Calculated properties

- dissociation of adsorbed CH3CH2OH into adsorbed CH3CH2O and H on Rh(111) at an EtCp precoverage of 1.9 nm⁻², surface cell area 1.57 nm²: harmonic transition-state theory on r²SCAN+rVV10//rev-vdW-DF2 (remark: the same calculation in rev-vdW-DF2 missed its lab check on clean surfaces' barriers; the slab's lower magnetic state isn't used) log10 of the rate constant of the forward reaction in s⁻¹ at 200 °C 8.0, log10 of the rate constant of the forward reaction in s⁻¹ at 300 °C 8.7, log10 of the rate constant of the forward reaction in s⁻¹ at 400 °C 9.2, base-10 logarithm of the per-site reverse rate constant in s⁻¹ at 300 °C and unit coverages 6.2